Computed values

Calculations on ScInN2 (P4/mmm) with DFT (PBE) yield a mean electron mass of 0.10 electron masses.

Calculations on rocksalt SrSe (Fm-3m, no. 225) (+1.5% strain applied along the [001] axis) with optB86b-vdW (remark: doubtful) yield a mean electron mass of 0.39 electron masses.

With rSCAN, we obtain for trigonal ordered Cd0.5Zn0.5Te (P3m1, no. 156) a mean electron mass of 0.10 electron masses.

Calculations on tetragonal ordered Mg0.5Hg0.5S (P-4m2, no. 115) (+1% biaxial strain parallel to (001)) with PBE+D3 yield a mean electron mass of 0.16 electron masses.